First-principles data

formula; system; method; remark; core-level C 1s binding-energy shift (relative to C bonded to H and 2 C in gaseous benzotriazole, a mean over 4 such atoms, after adding the adsorbate-free surface's work function) [eV]; final-state (screening) part of the C 1s shift (relative to C bonded to H and 2 C in gaseous benzotriazole, a mean over 4 such atoms, after adding the adsorbate-free surface's work function) [eV]
Ru(0001), with a full layer of H in fcc hollows; "C atom (in a molecule with no bond to the surface; bonded to H and 2 C; one of 4 alike) of intact adsorbed benzotriazole, coverage 0.99 per nm²"; r2SCAN ΔSCF on r2SCAN+rVV10 geometries; "not checked against measurements; a charge-transfer final state, so the main line may lie higher"; -1.39; -1.76